DFT results

crystal & space group & method & volume per atom [A^3/atom] \\
\hline
LiNiO2 & P2/c & r²SCAN+U & 8.4 \\